Simulation summary

r2SCAN gives HfSi₂ (No. 63) (C49 structure, axes c < a < b, in tension along [001], other stresses relaxed) (remark: past the first instability in r2SCAN) an interatomic distance for the most elongated Si–Si neighbor pair under 12.5% tensile strain of 2.501 angstrom, an interatomic distance for the most elongated Si–Si neighbor pair under 15% tensile strain of 2.528 angstrom, an interatomic distance for the most elongated Si–Si neighbor pair under 17.5% tensile strain of 2.562 angstrom, an interatomic distance for the most elongated Si–Si neighbor pair under 20% tensile strain of 2.601 angstrom, an interatomic distance for the most elongated Si–Si neighbor pair under 22.5% tensile strain of 2.645 angstrom and an interatomic distance for the most elongated Si–Si neighbor pair under 25% tensile strain of 2.702 angstrom.